* second transition state in the aqueous cleavage of the Si-N bond of Si(NH2)3-NHSiH3 (a cluster model of silicon nitride) by H2O2 (keeping its O-O bond), 3 further explicit waters, etchant at 1 mol/L, associative path; at this point: H transfer: B3LYP-D4/C-PCM r(Si–N_leaving) 1.908 Å, abs(ν_imag) 923 cm^-1
* pristine W(100), one impact of a neutral 15 eV He atom, projectile launched perpendicular to the surface, aimed to miss top-layer tungsten by 0.53 Å and tungsten 1.5 Å deep by 1.73 Å, 0 K substrate, depths taken from the highest host atom, negative above it: r2SCAN molecular dynamics (remark: one trajectory, not a mean) projectile depth d(t = 14.3 fs) -1.18 Å, projectile depth d(t = 16.9 fs) -1.51 Å, projectile depth d(t = 22 fs) -2.20 Å, projectile depth d(t = 24.5 fs) -2.56 Å, projectile depth d(t = 27 fs) -2.92 Å, projectile depth d(t = 32 fs) -3.64 Å
* gas-phase TS connecting the reactants NH3 and cyclo[OSiH2OSiH2OSiH2OSiH2] with the product NH2SiH2OSiH2OSiH2OSiH2OH, singlet path; second reactant: a molecular model of a siloxane ring of four Si; surface modeled: silica: ωB97X-D3(BJ) breaking H–N bond length 1.09 Å, Mayer bond order of the scissile hydrogen–nitrogen bond 0.79, breaking Si–O bond length 2.34 Å, Mayer bond order of the scissile silicon–oxygen bond 0.28, H···O separation in the nascent bond 1.51 Å, Mayer's bond order for the nascent hydrogen-oxygen bond 0.19
* amorphous In-Ga-Zn oxide (In:Ga:Zn = 2:1:3), Zn atom (bonded to 3 O at 1.85 to 2.09 Å), defect-free, quenched sample 1: DFT (r2SCAN) (remark: such values missed their lab check; a learned potential made the glass; the sign means little, as η is near 1) ⁶⁷Zn quadrupolar coupling constant C_Q 45.3 MHz, ηQ 0.96
* polar orthorhombic (Pca21) HfO2 with Al on 6.25% of the cation sites and compensating vacancies on 1.56% of the O sites, (001) film at -2% biaxial strain, one quasi-random Hf30Al2O63 cell, single domain, axis 1 the long one and 3 along the polarization as counted from fluorite: DFT (LDA) (remark: not checked against measurements) piezoelectric tensor element e33 -0.41 C/m², piezoelectric tensor element e31 0.09 C/m², piezoelectric tensor element e32 -1.32 C/m², piezoelectric tensor element e15 0.19 C/m², piezoelectric tensor element e24 1.13 C/m²
* bare NiAl(110), C atom (in CH3Zn; bonded to 3 H and Zn) of reacted ZnMe2 (split into CH3Zn (on Al and Ni) and CH3 (on Al and Ni)), coverage 1.08 per nm²: RPBE ΔSCF on r2SCAN+rVV10 geometries (remark: not checked against measurements; other products may be lower; the hole is probably overscreened in this small cell) core-level C 1s binding-energy shift (relative to C bonded to 3 H and Zn in gaseous ZnMe2, after adding the adsorbate-free surface's work function) -1.63 eV
* one V atom on a free-standing pristine MoTe2 monolayer with the trigonal prismatic 1H structure: rev-vdW-DF2 on r2SCAN+rVV10 geometries (remark: not checked against measurements; a trap on the path costs more to leave; assumes that the spin changes freely) ΔE‡ for passage through the sheet, relative to the landing site 0.87 eV
* amorphous Ga-Zn oxide (Ga:Zn = 1:5), Zn atom (bonded to 4 O; to 3 O without the defect; 2.40 Å from the defect) at interstitial H (charge -1; as a hydroxyl; nearest metals Zn at 2.4 Å, Zn at 2.4 Å, Zn at 2.6 Å, Zn at 2.6 Å and Zn at 3.3 Å): DFT (r2SCAN) (remark: not checked against measurements; a learned potential made the glass; it may ionize in a larger cell; metals trap two of the electrons, and in HSE06 such forms are almost never as stable as charge +1; includes a lasting rearrangement of the glass; without the cell's charged background, about 0.2 eV higher per unit of positive charge; with the core hole its sign may differ) initial-state ΔBE(Zn 1s) vs. the Zn mean in the defect-free film -0.42 eV, Zn 1s binding energy shift without final-state effects, relative to the same atom in the absence of the defect -0.96 eV
* cubic O3Y2 [#206], Ti_Y defect, 8a site, CN = 6 (O), d_avg = 2.28 Å: hybrid DFT (HSE06) dNN(Ti–O) at q = +1 2.01 Å, off-center displacement of Ti (charge state +1) 0.02 Å, dNN(Ti–O) at q = 0 2.14 Å, off-center displacement of Ti (charge state 0) 0.00 Å, dNN(Ti–O) at q = -1 2.28 Å, off-center displacement of Ti (charge state -1) 0.00 Å
* alpha-quartz O2Si, Cr_Si defect, charge +1, spin 1/2, about C2 symmetry, nucleus: Cr with 4 O at 1.67 to 1.68 Å, part of the defect and with the most spin: PBEsol on HSE06 geometries (remark: transition-metal guests' couplings missed their lab check; the orbital term is left out, and may be large) ⁵³Cr isotropic HFCC a_iso 22.5 MHz, ⁵³Cr dipolar hyperfine coupling A_dip (A∥ = A_iso + 2A_dip) -23.7 MHz
* Si2ON2 [Cmc21], Ce on Si's site: DD-RSH-CAM (remark: less sure for a partly filled d or f shell; the host's gap may be too wide; not checked against measurements) (1+/0) donor level above the valence band 1.39 eV, (1+/0) donor level below the conduction band 6.71 eV, (0/1−) acceptor level above the valence band 4.38 eV, (0/1−) acceptor level below the conduction band 3.72 eV
* SiBr adsorbed on the Si-terminated TiSi(210) surface (b < c < a): rev-vdW-DF2 (remark: this method missed its lab check; some starts fell apart, so it may be short-lived) formation energy E_f with respect to gaseous SiH4, HBr and H2 -1.31 eV
* H impurity at the (10-13) symmetric tilt boundary with [1-210] tilt axis in hexagonal close-packed Ru, one impurity atom per 0.67 nm²: DFT (r2SCAN) (remark: not checked against measurements; the host has moments that may be an artifact) surface segregation energy from an interstitial site in bulk Ru, solute at its most stable site on either fracture surface (negative if bound) -0.94 eV
* reaction MoF6(g) + 3 H2O(g) → Mo(s) + 3/2 O2(g) + 6 HF(g): CCSD(T) with measured sublimation enthalpies heat of reaction at 298 K (ΔH) 6.57 eV
* 6-cation-layer rutile (P42/mnm) GeO2(101) slab in vacuum, cell: 2×1, cell area: 46 Å², H2O uptake: 2 per face per cell: r2SCAN+rVV10 (remark: not checked against measurements) mean cation Bader charge QB in cation layer 1 from the surface, averaged over the upper and lower faces 2.53 e, mean cation Bader charge QB in cation layer 2 from the surface, averaged over the upper and lower faces 2.59 e, mean cation Bader charge QB in cation layer 3 from the surface, averaged over the upper and lower faces 2.59 e
* AlN in the flat-layer P6_3/mmc-type hexagonal structure (planarity imposed), 16.7% of cation sites occupied by Sc, Al40Sc8N48 SQS supercell, one configuration, coherent with wurtzite (0001) at +1% biaxial strain: DFT (LDA) (remark: not checked against measurements) total energy relative to the wurtzite-structure film 217.7 meV per formula unit